{"formula": "O3 on clean α-Al2O3(0001)", "case": "intact molecule, surface coverage 0.73 nm^-2", "xc": "r²SCAN+rVV10", "shortest bond length between an O atom of the adsorbate and an Al atom of the surface [Å]": 1.90, "largest Δr(O–O) upon adsorption [Å]": 0.102}
{"formula": "Al(hfac)(CH3) adsorbed on Al-terminated θ-CuAl2(001)", "case": "hfac: hexafluoroacetylacetonate", "xc": "rev-vdW-DF2", "closest O(ads)–Al(surf) contact [Å]": 1.86, "closest C(ads)–Al(surf) contact [Å]": 2.10, "d_max(Al-C) within the adsorbate [Å]": 2.47, "d_max(Al-O) within the adsorbate [Å]": 1.88, "r(O–C) within the adsorbate [Å]": 1.53, "d_max(C-C) within the adsorbate [Å]": 1.53}